First-principles data

When the reaction Si3H8(g) → SiH(SiH3)2* + H* (dissociative adsorption) at neighbouring atoms of two dimers in one row (bare Si and bare Si) on 2×1-reconstructed clean Si(001) (2.36 nm² supercell) is calculated with transition-state theory on RPBE//r2SCAN+rVV10 (remark: r2SCAN+rVV10 missed its lab check on barriers; a barrierless path may exist; a state with two lone dangling bonds may have a lower, spin-polarized form), the log₁₀ of the rate of crossing the barrier from the gas, per free site, in s⁻¹, at p = 1 Torr and T = 400 °C is -2.3, the log₁₀ of the rate of crossing the barrier from the gas, per free site, in s⁻¹, at p = 1 Torr and T = 600 °C is -1.5, the log₁₀ of the rate of crossing the barrier from the gas, per free site, in s⁻¹, at p = 1 Torr and T = 800 °C is -1.0 and the log₁₀ of the rate of crossing the barrier from the gas, per free site, in s⁻¹, at p = 1 Torr and T = 1000 °C is -0.6.
We ran RPBE//rev-vdW-DF2 on the dissociation of adsorbed CCHCH$_{2}$CCCH$_{2}$CHC into adsorbed CCHCH$_{2}$CCCHCHC and H on Rh(211) and found that its forward activation barrier from the adsorbed reactant is 0.56 eV.
When wurtzite AlN with La on 8.33% of the cation sites ((0001) film at -3% biaxial strain, one quasi-random Al44La4N48 cell, single domain) is calculated with r2SCAN+rVV10, the clamped-ion e33 is -0.68 C m⁻², the internal-strain part of the piezoelectric stress constant e33 is 1.70 C m⁻² and the frozen-ion elastic constant C33 is 481 GPa.
We ran a mean-field microkinetic model on rev-vdW-DF2 (worse than guessing on published processes) on thermal atomic layer deposition of Al$_{3}$Ti from TiBr$_{4}$, followed by Al(CH$_{3}$)$_{2}$Cl and then H$_{2}$, on the Al-terminated Al$_{3}$Ti(110) surface (doses: 10 Pa for 2 s then 100 Pa for 10 s then 100 Pa for 10 s, with 5 s purges) (remark: this model missed its lab check; saturation is unsure, as dense layers rebuild the surface; etching, with solid TiC favoured; that may be false, as this functional puts deposition too far uphill; the amount may depend on the film's assumed reach; the co-reactant alone keeps depositing its own metal) and found that its net Al GPC at 300 °C is -3.0 atoms/nm² and its net Ti GPC at 300 °C is -1.0 atoms/nm².
When the gas-phase dissociative ionization e⁻ + Hf(NMe2)3(OiPr) → Hf(NMe2)2(OiPr) + NMe2⁺ + 2 e⁻ is calculated with r2SCAN-D4//ωB97X-D3(BJ) (remark: not checked against measurements; a ground state's spin is unsure; the ion is taken intact, though it has a lower isomer), the thermochemical reaction threshold ΔE(0 K) is 12.43 eV.
We ran LAK on r2SCAN+rVV10 geometries on 2H-WSe$_{2}$ (space group P63/mmc) with V replacing 2% of the W atoms (3.2×10²⁰ cm⁻³) (bulk layered material, ordered neutral dopants, lattice constants fixed at pristine r2SCAN+rVV10 values, SOC neglected) (remark: the same calculation in HSE06 missed its lab check) and found that its Drude effective mass for an equal density of holes in the rigid bands of the undoped host is 0.827 m_0 and its unscreened intraband plasma energy ħω_p of the dopant-free host with the Fermi level rigidly shifted to the same hole density is 0.733 eV.
We ran ωB97M-V//ωB97X-D3(BJ) on the gas-phase dissociative electron attachment e⁻ + GeCl3(NEtMe) → GeCl2(NEtMe)⁻ + Cl (remark: not checked against measurements) and found that its thermochemical reaction threshold ΔE(0 K) is 0.71 eV.
When Bi adatom on free-standing graphene with a 21.8° tilt grain boundary of pentagon-heptagon pairs (at its adsorption site) is calculated with r2SCAN+rVV10 (remark: this method missed its lab check), the vertical distance from the sheet midplane is 3.60 Å.
When La-doped wurtzite AlN with La on 25% of cation sites, confined to alternate (0001) planes (fully relaxed Al$_{36}$La$_{12}$N$_{48}$ supercell, single-domain) is calculated with DFT-LDA (remark: the same calculation in r2SCAN+rVV10 missed its lab check), the piezoelectric modulus d$_{33}$ is 5.4 pm/V, the piezoelectric modulus d$_{31}$ is -2.8 pm/V, the piezoelectric modulus d$_{15}$ is -22.1 pm/V and the effective d33,f of a film clamped by its substrate, along c is 3.44 pm/V.
When a suspended (110)-oriented film, 1.72 nm in thickness, of cubic PtAl (space group P2$_{1}$3) (30-layer slab, Al-terminated on both sides, surface layer 0.65 Å above the next Al/Pt layer before relaxation) is calculated with RPBE on rescaled r2SCAN geometries, the electronic density of states at the Fermi energy, N(E$_{F}$) is 0.316 states/(eV atom).
When the ligand transfer F* + Al(C2H5)3 → C2H5* + AlF(C2H5)2, which hands C2H5 to a top Ga atom (originally bonded to 3 F and 2 O) on surface-fluorinated β-Ga$_{2}$O$_{3}$(010), 11.6 F nm⁻² (1.37 nm² supercell) is calculated with RPBE//r2SCAN+rVV10 (remark: not checked against measurements; a ligand has nearly transferred in the adsorbed state; the surface is metastable, as it has a lower form), the adsorption energy of the unreacted molecule (negative = exothermic) is -1.12 eV.
We ran LAK on r2SCAN geometries on an O atom (bonded to 2 Ga and 1 Zn; 2.77 Å from the defect) at an O vacancy (charge 0; the missing O was bonded to 3 Ga; nearest metals Ga at 1.5 Å, Ga at 1.9 Å, Ga at 2.5 Å, Ga at 3.1 Å and Ga at 3.5 Å) in a-GaZnO (Ga:Zn = 5:1) (remark: such values missed their lab check; a learned potential made the glass) and found that its nuclear quadrupole coupling constant C_Q of ¹⁷O is -4.46 MHz.
When Cu on Hf's site in monoclinic HfO2 (space group P21/c) (charge -2, spin 1/2, about C1 symmetry, nucleus: Hf with 7 O at 2.01 to 2.27 Å, 3.6 Å from the atom with the most spin) is calculated with r2SCAN on HSE06 geometries, the spin density integrated over the atom's Voronoi cell is 0.003 electrons.
When a C atom (bonded to 2 H, O and C) of intact adsorbed EtOH on bare Ru(0001) (coverage 0.99 per nm²) is calculated with PBEsol ΔSCF on r2SCAN+rVV10 geometries, the C 1s BE (vs. E$_{F}$, one-point calibration to experiment) is 286.18 eV.
We ran ωB97X-D3(BJ) on gaseous Zr(SH)2⁻ (doublet, anion of: bis(sulfanyl)zirconium) and found that its zero-point energy E$_{ZP}$ is 0.432 eV, its lowest vibrational frequency in the harmonic approximation is 65 1/cm and its highest vibrational frequency in the harmonic approximation is 2417 1/cm.
We ran r2SCAN-D4//ωB97X-D3(BJ) on the electron-attachment-induced cleavage of vapor-phase CoF(CO)$_{3}$ into neutral Co(CO)$_{3}$ and the atomic fluorine anion (remark: not checked against measurements; a ground state's spin is unsure) and found that its thermochemical reaction threshold ΔE(0 K) is 0.85 eV.